DFT results

We ran GGA-PBEsol on a (010) slab of BaMgF<sub>4</sub> [Cmcm] (14.4 Å film) and found that its EA is 1.60 eV. When a (11-20) slab of AgCuAl<sub>4</sub> [P3m1] (5.7 Å film) is calculated with HSE (remark: doubtful: it includes the strain energy of another functional's geometry), the E<sub>surf</sub> is 0.95 J/m². When the Co<sub>Cd</sub> defect in Cu<sub>2</sub>CdSiS<sub>4</sub> [Pmn2<sub>1</sub>] (1 in 4) is calculated with r2SCAN+rVV10, the total spin moment per cell is 3 Bohr magnetons and the maximum local spin moment is 2.401 Bohr magnetons. We ran evGW0@r2SCAN on the Nb<sub>Si</sub> defect in Cu<sub>2</sub>HgSiS<sub>4</sub> [Pmn2<sub>1</sub>] (1 in 4) and found that its calculated widest gap in the density of states around E<sub>F</sub> is 0.603 eV. We ran GGA-PBEsol on PtZnCo<sub>7</sub> [Imm2] and found that its density of states within about 0.4 eV of the Fermi energy is 1.063 states/eV per atom, its degree of spin polarisation around E<sub>F</sub> is -55.13 % and its maximum local spin moment is 1.610 Bohr magnetons. When a (010) slab of Ba<sub>6</sub>PtAs<sub>2</sub> [C2/m] (6.9 Å film) is calculated with GGA-PBEsol, the density of states within about 0.2 eV of the Fermi energy is 0.908 states/eV per atom. We ran GGA-PBEsol on the (110) surface of SrAuAg [Pnma] (6.0 Å film) and found that its E<sub>surf</sub> is 0.88 J/m². We ran r²SCAN on Co substituting for Cr in CrPt2Pd [P4/mmm] (1 in 8) and found that its lattice constant a is 3.893 Å, its cell parameter along the c axis is 3.882 Å, its average distance from the impurity site to the 12 nearest atoms is 2.738 Å and its ΔV/V (per-atom volumes) is -0.179 %. We ran GGA-PBEsol on a (010) slab of CoPS [P2<sub>1</sub>/c] (5.3 Å film) and found that its IP is 4.99 eV. We ran GGA-PBEsol on the Br<sub>Cl</sub>[0] defect (site 4 of 6) in FrBrCl<sub>3</sub> [P1] (30-atom cell, from the pure elements) and found that its energy of formation is -0.11 eV. We ran r2SCAN+D4 on the Ag<sub>Cu</sub> defect in HCuOF [P2<sub>1</sub>/c] (1 in 8) and found that its energy of substitution is 1.58 eV. We ran r²SCAN on Rh<sub>12</sub>Bi<sub>6</sub>Te<sub>17</sub>Se [P1] and found that its lattice constant a is 9.663 Å, its unit-cell parameter b is 9.665 Å and its cell parameter along the c axis is 9.674 Å.